Calculated properties

Compound, Case, Functional, Remark, Result
interstitial O near the a-HfO2/a-InGa3Zn2O8 interface, "1.0 Å deep in amorphous InGa3Zn2O8 measured from interface 2, +2 state with 1 Hf, 1 In and 2 O neighbours, -2 state with 2 Hf and 1 In neighbours", HSE06, one site in one model; this method missed its lab check, isotropic O-17 hyperfine coupling of the atom with the most spin (charge state +1) -46.3 MHz
In replacing Hf near the interface of an amorphous HfO2 layer on amorphous In2O3, "2.2 Å deep in the a-HfO2 layer measured from interface 1, bonded to 6 O", HSE06, one site in one model; this method missed its lab check, isotropic O-17 hyperfine coupling of the atom with the most spin (charge state 0) -50.8 MHz